Calculated properties

| compound | case | functional | remark | Si 2p BE (vs. EF, calibrated to one measured line) [eV] |
|---|---|---|---|---|
| amorphous HfO2 and amorphous SiO2 between TiN(001) electrodes with 1.7 more O per nm² | Si atom (bonded to 3 O at 1.61 to 1.67 Å and 1 Si at 2.41 Å; 1.5 Å from the defect's centre; 4.2 Å into the amorphous SiO2 from the electrode's outer plane) at an O vacancy (4.1 Å into the amorphous SiO2 from the electrode's outer plane) in a stack | PBEsol ΔSCF on r2SCAN geometries | atoms' shifts narrowly missed their lab check; one small model of the interface; the stack has a lower, rebuilt form; the oxide's binding energies are probably too high | 102.98 |
| amorphous SiO2 between TiN(001) electrodes with 1.7 more O per nm² | Si atom (bonded to 3 O at 1.62 to 1.68 Å and 1 Si at 2.46 Å; 1.4 Å from the defect's centre; 3.5 Å into the amorphous SiO2 from the electrode's outer plane) at an O vacancy (3.9 Å into the amorphous SiO2 from the electrode's outer plane) in a stack | LAK ΔSCF on r2SCAN geometries | atoms' shifts narrowly missed their lab check; one small model of the interface; the oxide's binding energies are probably too high | 102.68 |
| monoclinic HfO2(001) between Ti3AlC(001) electrodes | added Si atom (bonded to 1 C at 1.99 Å, 2 Al at 2.72 to 2.73 Å and 1 Hf at 3.22 Å; in the electrode's outer plane) at Si on Ti's site (in the electrode's outer plane) in a stack | PBEsol ΔSCF on r2SCAN geometries | atoms' shifts narrowly missed their lab check; one small model of the interface; atoms move off their sites; the stack's own moments are left out; the oxide's binding energies are probably too high | 100.05 |